First-principles data

1. Be2MgZn2O5 (Cm): GGA-PBEsol alloy formation enthalpy from the Imm2 parent compounds Be2Zn3O5 and Be2Mg3O5 -1.294 meV atom⁻¹
2. Be2Mg2ZnO5 (Imm2): GGA-PBEsol alloy formation enthalpy from the Imm2 parent compounds Be2Zn3O5 and Be2Mg3O5 -3.025 meV atom⁻¹